FeAsS (#14), +1% biaxial strain in the (100) plane / PBE (remark: doubtful) / orientationally averaged effective hole mass (harmonic average): 1.708 m₀